Simulation summary

Compound; System; Theory; Remark; Total IAO charge on the outer water molecules [e]
[RuO2(H2PO4)(OH)(H2O)] species in an aqueous medium; "trigonal bipyramidal, singlet, ligand bound by 1 phosphoryl O, protonated at phosphoryl O ×2; ligand, in any protonation state: phosphate"; ωB97M-V/SMD//B3LYP-D4 with 12 explicit outer waters; a closed shell was kept, though an open one is lower; 0.31
[Ba(NO3)(H2O)8]⁺(aq); "capped square antiprismatic, singlet, ligand bound by 1 O; ligand, in any protonation state: nitrate"; ωB97M-V/SMD//B3LYP-D4 with 12 explicit outer waters; -; 0.21
[Zn(CH2N5)(OH)(H2O)3] species in an aqueous medium; "trigonal bipyramidal, singlet, ligand bound by 1 ring N; ligand, in any protonation state: 5-aminotetrazolate"; ωB97M-V/SMD//B3LYP-D4 with 12 explicit outer waters; -; -0.05
aqueous [Au(C3H3O4)(H2O)3]²⁺ ion; "square planar, singlet, ligand bound by 1 carboxyl O, protonated at carboxyl O; ligand, in any protonation state: malonate"; ωB97M-V/SMD//B3LYP-D4 with 12 explicit outer waters; a species may have a lower form; 0.77
[Bi(C6H6O7)(H2O)5]⁺(aq); "dodecahedral, singlet, ligand bound by 1 alcohol OH and 2 carboxyl O, protonated at carboxyl O and coordinated alcohol O; ligand, in any protonation state: citrate"; ωB97M-V/SMD//B3LYP-D4 with 12 explicit outer waters; -; 0.34
aqueous species Cu(NH3)5(H2O)³⁺; octahedral structure, 2S + 1 = 3; ωB97M-V/SMD//B3LYP-D4 with 12 explicit outer waters; -; 0.46
aqueous [Ru(C3H4N2)2(H2O)4]²⁺ ion; "octahedral, singlet, ligand bound by 2 ring N, protonated at ring N ×2; ligand, in any protonation state: pyrazole"; ωB97M-V/SMD//B3LYP-D4 with 12 explicit outer waters; -; 0.47
aqueous [Ce(C3H6NO2)(H2O)6]²⁺; "dodecahedral, doublet, ligand bound by 2 carboxyl O; ligand, in any protonation state: β-alaninate"; ωB97M-V/SMD//B3LYP-D4 with 12 explicit outer waters; -; 0.36